DFT results

The (011) surface of La4Al2O9 in P21/c (ending in O over O and 2 Al, from the bulk band edges) was studied in r2SCAN, where its ionization potential (IP) equals 5.77 eV.
In experiments on ZnTe (F-43m), the ionisation energy is 5.79 eV. hexagonal zinc telluride(10-11) surface in P6_422, #181 (top layer half a layer of Zn, then Zn and Te, from the bulk band edges) was studied in r²SCAN+rVV10, where its ionization potential (IP) equals 5.19 eV.
Within HSE06, orthorhombic Cu2CdSnSe2S2(010) surface in Fmm2, #42 (top layer S, then 2 Cu, from the bulk band edges) is found to have an ionization potential (IP) of 6.14 eV.
Within HSE06, the (100) surface of CaTi5O11 in Pnma (ending in 2 O over 2 Ti and 3 O, from the bulk band edges) is found to have an ionization potential (IP) of 7.37 eV.
Within HSE06, tetragonal AGS(101) surface (top layer Ag, then S, from the bulk band edges) is found to have an ionization potential (IP) of 6.20 eV.
Within r²SCAN+rVV10, the (111) surface of BaSr3S4 in P4/mmm (ending in half a plane of BaS over SrS, from the bulk band edges) is found to have an ionization potential (IP) of 4.70 eV.
Within r2SCAN, orthorhombic In2AlN3(310) surface in Cmc2_1, #36 (top layer N, then In, from the bulk band edges) is found to have an ionization potential (IP) of 5.66 eV.
Within HSE06, the (100) surface of LaErS3 in P21/m (ending in S over Er (out of ErS), S (out of ErS) and LaS, from the bulk band edges) (remark: 4f levels left out) is found to have an ionization potential (IP) of 5.83 eV.
The (10-11) surface of Sr3NiPtO6 in R-3c (ending in O over SrNi, from the bulk band edges) was studied in r²SCAN+U, where its ionization potential (IP) equals 4.20 eV.
chalcopyrite InAlAs2(101) surface (top layer half a layer of As, then In, from the bulk band edges) was studied in r²SCAN+rVV10, where its ionization potential (IP) equals 5.12 eV.
The (11-20) surface of La3CrWO6S3 in P63/m (ending in half a plane of La over S, from the bulk band edges) was studied in r2SCAN, where its ionization potential (IP) equals 4.06 eV.
The (120) surface of Nb9O21(PO4) in I-4 (ending in O over O, O, O and O, from the bulk band edges) was studied in HSE06, where its ionization potential (IP) equals 9.35 eV.